Simulation summary

## CaLa₃P₄ (Pm3̄m, #221)
r2SCAN+rVV10 results
remark: metallic, and in good metals electrons carry most of the heat
Pugh's ductility index (B/G): 2.13
longitudinal wave speed cL: 5.09 km s⁻¹
sound velocity vT (shear mode): 2.74 km s⁻¹
average elastic wave velocity vm: 3.06 km s⁻¹
Debye temperature (ΘD): 303 K
minimum lattice thermal conductivity: 0.65 W/(m K)